DFT results

Calculations on Ta2TiSiC4 in P3m1, #156 with vdW-DF3-opt1 yield a formation energy of -0.1 eV per atom.

With AM05, we obtain for Y2MnV3Al4C2 in Fmmm, #69 (remark: not the ground state) a net magnetic moment of 0.2 μB per atom.